First-principles data

Q: What does DD-PBE0 on HSE06 geometries give for a C dopant on a B site paired with an O dopant on a N site (C_B–O_N) in BN [F4̄3m, cubic] (charge +1, spin 1/2, about C3v symmetry, nucleus: N with 4 B at 1.54 to 1.56 Å, 3.72 Å from the atom with the most spin, mean of 3 alike)?
A: The ¹⁴N Fermi contact hyperfine constant is 4.17 MHz, the nitrogen-14 anisotropic hyperfine parameter (A∥ − a)/2 is 0.47 MHz, the ¹⁴N quadrupole coupling constant e²qQ/h is 0.10 MHz and the atomic spin population (Voronoi partitioning) is 0.007 electrons.

Task: estimate the DD-PBE0 on HSE06 geometries result for a Pd dopant on a Si site (Pd_Si) in beta-Si₃N₄ (charge -3, spin 1/2, about C1 symmetry, nucleus: N with 3 Si at 1.68 to 2.12 Å and 1 Pd at 2.06 Å, 2.06 Å from the atom with the most spin).
Answer: ¹⁴N Fermi contact hyperfine constant 0.98 MHz, nitrogen-14 anisotropic hyperfine parameter (A∥ − a)/2 2.11 MHz, ¹⁴N quadrupole coupling constant e²qQ/h 1.12 MHz and atomic spin population (Voronoi partitioning) 0.029 electrons

Q: What does PBEsol on HSE06 geometries give for an Ag dopant on an Al site (Ag_Al) in wurtzite AlN (charge -1, spin 1/2, about C3v symmetry, nucleus: N with 3 Al at 1.86 to 1.87 Å and 1 Ag at 2.14 Å, with the most spin)?
A: The ¹⁴N Fermi contact hyperfine constant is 15.2 MHz, the nitrogen-14 anisotropic hyperfine parameter (A∥ − a)/2 is 15.3 MHz, the ¹⁴N quadrupole coupling constant e²qQ/h is 3.06 MHz and the atomic spin population (Voronoi partitioning) is 0.311 electrons.

Q: What does DFT-HSE06 give for a Be dopant on a Ga site paired with a N vacancy defect (Be_Ga–Vac_N) in hexagonal GaN (charge +1, spin 1/2, about C3v symmetry, nucleus: N with 4 Ga at 1.91 to 1.97 Å, 1.91 Å from the atom with the most spin, mean of 3 alike) (remark: this charge is never the stable one)?
A: The ¹⁴N Fermi contact hyperfine constant is 7.45 MHz, the nitrogen-14 anisotropic hyperfine parameter (A∥ − a)/2 is 2.00 MHz, the ¹⁴N quadrupole coupling constant e²qQ/h is 0.60 MHz, the electric field gradient asymmetry parameter is 0.47, the atomic spin population (Voronoi partitioning) is 0.039 electrons and the spin-up minus spin-down s occupation in the atom's PAW sphere is 0.003 electrons.

Task: estimate the DD-PBE0 on HSE06 geometries result for a B dopant on a Si site paired with a N antisite on the O site (B_Si–N_O) in sinoite (Si₂N₂O) (charge +1, spin 1/2, about C1 symmetry, nucleus: N with 3 Si at 1.66 to 1.75 Å, 2.99 Å from the atom with the most spin).
Answer: ¹⁴N Fermi contact hyperfine constant 1.44 MHz, nitrogen-14 anisotropic hyperfine parameter (A∥ − a)/2 0.80 MHz, ¹⁴N quadrupole coupling constant e²qQ/h -2.18 MHz and atomic spin population (Voronoi partitioning) 0.012 electrons

Task: estimate the r²SCAN on HSE06 geometries result for a N dopant on an O site paired with a N dopant on an O site (N_O–N_O) in polar orthorhombic HfO₂ [Pca2₁, orthorhombic] (charge -1, spin 1/2, on the O site with 3 Hf at a mean 2.10 Å and the O site with 4 Hf at a mean 2.18 Å, about C1 symmetry, nucleus: N with 4 Hf at 2.08 to 2.17 Å, part of the defect, 2.77 Å from the atom with the most spin) (remark: this charge is never the stable one; the electron may be partly the host's own; in a test radical the isotropic part was over 25% off the all-electron value).
Answer: ¹⁴N Fermi contact hyperfine constant 10.3 MHz and nitrogen-14 anisotropic hyperfine parameter (A∥ − a)/2 3.81 MHz

Q: What does r²SCAN on HSE06 geometries give for Ga on Sn's site next to N on O's site in rutile SnO2 [P42/mnm] (charge -1, spin 1/2, about C2v symmetry, nucleus: N with 1 Ga at 2.03 Å and 2 Sn at 2.11 Å, part of the defect and with the most spin) (remark: in a test radical the isotropic part was over 25% off the all-electron value)?
A: The ¹⁴N Fermi contact hyperfine constant is 58.9 MHz and the nitrogen-14 anisotropic hyperfine parameter (A∥ − a)/2 is 41.5 MHz.

Task: estimate the DD-PBE0 on HSE06 geometries result for a Ge dopant on a Zr site paired with a N dopant on an O site (Ge_Zr–N_O) in m-ZrO₂ (charge 0, spin 1/2, on the O site with 3 Zr at a mean 2.09 Å, about C1 symmetry, nucleus: N with 1 Ge at 1.93 Å and 2 Zr at 2.25 to 2.28 Å, part of the defect and with the most spin) (remark: this charge is never the stable one).
Answer: ¹⁴N Fermi contact hyperfine constant 23.5 MHz, nitrogen-14 anisotropic hyperfine parameter (A∥ − a)/2 38.8 MHz, ¹⁴N quadrupole coupling constant e²qQ/h 5.27 MHz and atomic spin population (Voronoi partitioning) 0.893 electrons